Calculated properties

wurtzite AlN (P63mc), Ge_Al-Y_Al associate, charge 0, spin 1/2, about C1 symmetry, nucleus: N with 3 Al at 1.87 to 1.91 Å and 1 Ge at 1.96 Å, 1.96 Å from the atom with the most spin / HSE06 (remark: this charge is never the stable one) / isotropic ¹⁴N hyperfine coupling a 55.0 MHz / axial ¹⁴N hyperfine coupling b (A∥ = a + 2b) 4.52 MHz / quadrupole coupling eQVzz/h of ¹⁴N 1.63 MHz / field-gradient asymmetry η 0.29 / net spin on the atom (in its Voronoi cell) 0.108 electrons / net s spin on the atom (in its PAW sphere) 0.018 electrons
wurtzite GaN (P63mc), F on N's site next to Mg on Ga's site, charge 0, spin 1/2, about C1 symmetry, nucleus: N with 4 Ga at 1.94 to 1.96 Å, 1.96 Å from the atom with the most spin / PBEsol on HSE06 geometries (remark: this charge is never the stable one) / isotropic ¹⁴N hyperfine coupling a 25.1 MHz / axial ¹⁴N hyperfine coupling b (A∥ = a + 2b) 2.71 MHz / quadrupole coupling eQVzz/h of ¹⁴N -0.12 MHz / net spin on the atom (in its Voronoi cell) 0.062 electrons